According to DFT-r2SCAN, BiPd15Mg4 [P4/mmm] has a nearest neighbours (Mg–Pd) of 2.76 Å, a nearest neighbours (Pd–Pd) of 2.76 Å and a nearest neighbours (Pd–Bi) of 2.81 Å. At the DFT-r2SCAN level, Sr2(AsO4)Br [Pbcm] shows a nearest neighbours (As–O) of 1.69 Å, a nearest neighbours (Sr–O) of 2.55 Å and a nearest neighbours (Sr–Br) of 3.12 Å. At the DFT-r2SCAN level, Fe4Ti2HfAs4 [Pm] shows a nearest neighbours (Fe–As) of 2.41 Å, a nearest neighbours (Ti–As) of 2.53 Å and a nearest neighbours (Hf–As) of 2.69 Å. According to DFT-r2SCAN, Rh3YGe2 [Imma] has a nearest neighbours (Rh–Ge) of 2.45 Å and a nearest neighbours (Y–Rh) of 3.12 Å. According to DFT-r2SCAN, AlCo2Sc2 [Immm] has a nearest neighbours (Co–Co) of 2.25 Å, a nearest neighbours (Co–Al) of 2.49 Å and a nearest neighbours (Sc–Co) of 2.66 Å. At the DFT-r2SCAN level, Ni6SnS2 [I4mm] shows a nearest neighbours (Ni–S) of 2.11 Å and a nearest neighbours (Ni–Sn) of 2.55 Å. At the DFT-r2SCAN level, Pd2NiCr [P4/mmm] shows a nearest neighbours (Cr–Pd) of 2.66 Å and a nearest neighbours (Ni–Pd) of 2.66 Å. At the r²SCAN+rVV10 level, C15H9ClO [P2_1] shows a nearest neighbours (C–H) of 1.08 Å, a nearest neighbours (C–O) of 1.22 Å, a nearest neighbours (C–C) of 1.36 Å and a nearest neighbours (C–Cl) of 1.74 Å. At the DFT-r2SCAN level, BaLa2F8 [P4/mmm] shows a nearest neighbours (La–F) of 2.44 Å and a nearest neighbours (Ba–F) of 2.68 Å. At the DFT-r2SCAN level, Au4In2BiSb [I4/mmm] shows a nearest neighbours (Au–Sb) of 2.82 Å, a nearest neighbours (Au–Bi) of 2.87 Å and a nearest neighbours (Au–In) of 2.87 Å. According to DFT-r2SCAN, AuLaGe [P6_3/mmc] has a nearest neighbours (Au–Ge) of 2.58 Å and a nearest neighbours (La–Au) of 3.32 Å. At the DFT-r2SCAN level, Fe5WSc2B2 [P4/mbm] shows a nearest neighbours (Fe–B) of 2.12 Å, a nearest neighbours (W–Fe) of 2.57 Å and a nearest neighbours (Sc–B) of 2.65 Å. According to DFT-r2SCAN, Mn3N [P6_322] has a nearest neighbours (Mn–N) of 1.99 Å. According to r²SCAN+rVV10, TiSe2I2 [P-1] has a nearest neighbours (Se–Se) of 2.30 Å, a nearest neighbours (Ti–Se) of 2.59 Å and a nearest neighbours (Ti–I) of 2.84 Å. At the r²SCAN+rVV10 level, CrCsP2O2Se5 [P1] shows a nearest neighbours (P–O) of 1.55 Å, a nearest neighbours (Cr–O) of 1.91 Å, a nearest neighbours (P–Se) of 2.18 Å and a nearest neighbours (Cs–O) of 3.05 Å. According to DFT-r2SCAN, RbNaAuH3 [P63/mmc] has a nearest neighbours (Au–H) of 1.74 Å, a nearest neighbours (Na–H) of 2.46 Å and a nearest neighbours (Rb–H) of 3.08 Å.